Computed values

DFT (PBE) gives GeSiO₄ (C2) an electron band mass of 0.65 m_0.
DFT (PBE) predicts that K2ReF4Cl2 (P4/mmm) (at 4.5 GPa) has a cell length a of 4.176 Å, a c-axis lattice parameter of 9.400 Å, a density of 4.167 g/cc, a mean nearest-neighbour (NN) spacing of 2.427 Å, a shortest center-to-vertex distance in the Cl coordination polyhedron of 2.953 Å and a first-shell Cl bond distance (max.) of 2.964 Å.
PET-OMAD-S (machine-learned potential) predicts that In2Al2SbAs3 (R3m) has a c44 of 24.08 GPa, a νH of 0.280, an empirically estimated Vickers hardness of 4.202 GPa, a polycrystalline longitudinal elastic wave velocity vl of 4.342 km/s, a polycrystalline shear wave velocity of 2.401 km/s and an elastic-constant Debye temperature TD of 265.1 K.
GLLB-SC gives Mo₃WTe₈ (Pmm2) ([100] axis strained uniaxially by +1%) a calculated electronic band gap of 1.2 eV.
rev-vdW-DF2 gives Ge₂As₂Te₅ (P3̄m1) (-1% isotropic strain within the (0001) plane) an εzz (z normal to the (0001) plane) of 1.122 %.
DFT (PBEsol) predicts that Ir3Si (Pm-3m) has a density of states within about 0.2 eV of the Fermi energy of 0.950 states/eV per atom and a mean carrier speed at the Fermi energy of 2.923 10⁵ m/s.
DFT (PBEsol) gives SnTaBa₂O₆ (P4/mmm) ((001)-plane biaxial strain: +4.5%, cell clamped out of plane) (remark: doubtful) a density of states within about 0.4 eV of the Fermi energy of 0.167 states/eV per atom and a strain energy of 53.39 meV atom⁻¹.
PET-OMAD-S (machine-learned potential) gives TaW2 (Fmmm) a mean atomic volume of 16 Å³/atom.